When La2Co4InGa3 (P-4m2) (uniaxially strained by +0.5% along [001]) is calculated with r²SCAN, the a-axis lattice constant is 4.198 Å, the lattice constant c is 10.06 Å, the density is 7.842 g/cc, the average nearest-neighbor distance ⟨dNN⟩ is 2.582 Å, the minimum distance from La to its nearest neighbors is 3.140 Å and the maximum first-shell bond length around lanthanum is 3.474 Å.